DFT results

Within PBE0, SnSi4 in C2/m is found to have a calculated smallest direct gap of 1.602 eV.
Ca2Al2Se5 in Ima2 was studied in r2SCAN0, where its calculated smallest direct gap equals 2.422 eV.
SnGeBi2Te5 in R3m (+1.6% uniaxial strain along [1-100]) was studied in rev-vdW-DF2, where its calculated smallest direct gap equals 0.360 eV.
Within HSE06, tetragonal SiS2 in I-42d (+1.6% biaxial strain in the (001) plane, other dimensions held) is found to have a calculated smallest direct gap of 4.470 eV.
Ac3O4Br in P4/mmm was studied in HISS, where its calculated smallest direct gap equals 4.329 eV.
BeZn3Te4 in I-42m (-2% biaxial strain in the (001) plane) was studied in DSH, where its calculated smallest direct gap equals 3.144 eV.
Within LDA, KS in P-6m2 is found to have a calculated smallest direct gap of 1.620 eV.
Sn2PbSi5 in P-42m (-2.25% uniaxial strain along [001]) was studied in HSE06, where its calculated smallest direct gap equals 0.334 eV, its strain energy equals 3.429 meV/atom and its axial stress under uniaxial loading (tensile positive) equals -1.856 GPa.